{"compound": "ordered Zr0.5Ti0.5O2", "space_group": "C2/m, #12", "method": "PBE", "hole conductivity effective mass (directional harmonic mean) [m_e]": 2.673}
{"compound": "yttrium chloride (YCl3)", "space_group": "R-3, #148", "system": "at 1 GPa", "method": "LDA", "hole conductivity effective mass (directional harmonic mean) [m_e]": 0.954}
{"compound": "ordered Hf0.25Zr0.5Ti0.25O2", "space_group": "Pm, #6", "system": "+1% uniaxial strain along [001], other dimensions held", "method": "PBEsol", "remark": "doubtful", "hole conductivity effective mass (directional harmonic mean) [m_e]": 2.622}
{"compound": "ordered Ge0.5Si0.5O2", "space_group": "Pmn21, #31", "system": "+3% shear strain between [001] and [100]", "method": "LDA", "hole conductivity effective mass (directional harmonic mean) [m_e]": 1.265}
{"compound": "ordered In0.25Ga0.25Al0.5N", "space_group": "P3m1, #156", "method": "PBE", "hole conductivity effective mass (directional harmonic mean) [m_e]": 0.659}
{"compound": "Li16TaNbP8O", "space_group": "R3, #146", "system": "+1.5% biaxial strain in the (0001) plane, other dimensions held", "method": "PBEsol", "remark": "doubtful: the k-points may have missed a band edge, or a crossing of bands", "hole conductivity effective mass (directional harmonic mean) [m_e]": 1.143}
{"compound": "ordered SbCl1.5Br1.5", "space_group": "Pm, #6", "method": "r2SCAN", "hole conductivity effective mass (directional harmonic mean) [m_e]": 2.027}
{"compound": "Sr3Hf2SnO9", "space_group": "P-3m1, #164", "method": "PBEsol", "remark": "doubtful", "hole conductivity effective mass (directional harmonic mean) [m_e]": 1.162}
{"compound": "Na2CaH2Cl2", "space_group": "P4/mmm", "method": "WC", "hole conductivity effective mass (directional harmonic mean) [m_e]": 1.062}
{"compound": "ordered W0.5Mo0.5S0.5Se1.5", "space_group": "Cm, #8", "method": "r2SCAN+rVV10", "hole conductivity effective mass (directional harmonic mean) [m_e]": 0.806}
{"compound": "AgAuHgSiS4", "space_group": "I-4, #82", "method": "PBE", "remark": "doubtful", "hole conductivity effective mass (directional harmonic mean) [m_e]": 0.206}
{"compound": "ordered AlP0.375As0.625", "space_group": "P2, #3", "system": "on the lattice of Ga8P3As5", "method": "LAK", "hole conductivity effective mass (directional harmonic mean) [m_e]": 0.333}